Calculated properties

With HISS, we obtain for an O vacancy holding one H in amorphous In-W oxide (In:W = 5:1) (12 sampled sites that can trap electrons, Fermi level at the conduction band minimum) (remark: a learned potential made the glass; not checked against measurements; single trapped electrons weren't searched, and may be lower in hybrids) a fraction of sites with stable charge state +1 of 75 % and a fraction of sites with stable charge state -1 of 25 %. With HSE06 (relaxed in HSE06), we obtain for an H at an O vacancy site in amorphous In Si oxide with In and Si in the atomic ratio 14:1 (9 sampled electron trap sites, EF at the CBM) (remark: a learned potential made the glass; not checked against measurements) a fraction of sites with stable charge state +1 of 100 %.